Calculated properties

According to r2SCAN, Co substituting for Ni at the Σ5 (310)[001] symmetric tilt grain boundary in fluorite NiSi2 (substituting on the most compressed Ni site, one solute atom per 0.92 nm²) (remark: not checked against measurements) has a segregation energy E_seg (zero: solute substituting in bulk NiSi2, negative: bound) of 0.37 eV.